| compound | symmetry | case | theory | remark | result |
|---|---|---|---|---|---|
| quadruple perovskite EuCu3Mn4O12 | - | - | DFT-r2SCAN | not the ground state | average DOS within approximately ±0.4 eV of the Fermi level 0.376 states/eV per atom; DOS spin polarization near E_F 64.06 %; largest atomic spin magnetic moment 6.062 μ_B |
| Sr7In3O2 | P2/m | neutral In vacancy (next to 12 Sr), 24-atom supercell | r2SCAN+SOC | - | average DOS within approximately ±0.4 eV of the Fermi level 0.346 states/eV per atom |
| YGa3 | Pm-3m | La replacing Y, 1/8 substitution | DFT-r2SCAN | doubtful | average DOS within approximately ±0.4 eV of the Fermi level 0.341 states/eV per atom |
| Zr4Os | P-1 | - | DFT (LDA) | - | average DOS within approximately ±0.4 eV of the Fermi level 1.113 states/eV per atom |
| Ga6PSb5 | Pm | Si replacing Ga (site 2 of 6), 1/12 substitution | DFT (LDA) | - | average DOS within approximately ±0.4 eV of the Fermi level 0.098 states/eV per atom |
| La8SiGe5 | I-4 | neutral H interstitial, 28-atom supercell | DFT-PBEsol | doubtful: the average over energy may be far from the value at the Fermi level itself, and can even change the other way | average DOS within approximately ±0.4 eV of the Fermi level 0.662 states/eV per atom |
| 6R-TaSe2 | - | Te replacing Se (site 1 of 4), 1/16 substitution | r2SCAN+D3(BJ) | doubtful: the cells may differ in a second way, such as a distortion that only some of them made, so their differences needn't come from the stated change | average DOS within approximately ±0.4 eV of the Fermi level 0.497 states/eV per atom |
| BaPd5Au7 | Imm2 | Pt substituting for Pd (next to 7 Au and 3 Pd), 20% Pt | DFT-r2SCAN | - | average DOS within approximately ±0.4 eV of the Fermi level 0.472 states/eV per atom |